According to DFT-r2SCAN, Ar trapped at a vacancy of W in WN [Pm-3m] (Ar next to 3 W and 7 N, host N displaced off the lattice sites) (remark: not checked against measurements; the lowest interstitial has a host atom off its site, which may take a high barrier to reach; in the undisturbed crystal it would dissolve less, bind to vacancies much more strongly and perhaps move faster; the small cell strains the interstitial, raising its energy) has a binding energy of interstitial Ar to the vacancy (positive if they attract, without zero-point energy) of 5.79 eV and a binding energy of interstitial Ar to the vacancy (positive if they attract, with zero-point energy) of 5.79 eV.